Simulation summary

Formula & Space group & System & Functional & Remark & Result \\
\hline
tetragonal Ir$_2$CoPt & P4mm & Al$_\text{Co}$ center, 1 in 8 & PBEsol+DMFT & - & max. long-lived d moment (PM state) 0.767 μ_B; largest instantaneous d-shell moment m$_{inst}$ 1.637 μ_B \\
tetragonal CmSe$_2$ & P4/nmm & Br$_\text{Se}$ center (8-fold site), 1 in 16 & HSE06 & doubtful & total magnetization of the cell 55.23 μ_B \\
trigonal Hf$_6$PdAs$_2$ & P31m & neutral v$_\text{As}$ center, 27-atom cell, from the pure elements & OFR2 & doubtful: it includes the strain energy of another functional's geometry & defect formation enthalpy ΔH$_f$ 4.75 eV \\
monoclinic Sr$_4$SbBr$_5$ & C2/m & neutral v$_\text{Br}$ center (site 3 of 3), 30-atom cell & r2SCAN0 & - & theoretical energy gap between occupied and unoccupied states 1.789 eV; total magnetization of the cell 1 μ_B; maximum local spin moment 0.036 μ_B \\